Simulation summary

We ran r2SCAN on HSE06 geometries on Os on Zn's site in wurtzite ZnO in P63mc (charge +1, spin 3/2, about Cs symmetry, nucleus: Zn with 4 O at 1.95 Å, 3.47 Å from the atom with the most spin, mean of 2 alike) (remark: the ground state is unsure) and found that its quadrupole coupling constant of ⁶⁷Zn is 10.5 MHz and its atomic spin population (Voronoi partitioning) is 0.016 electrons.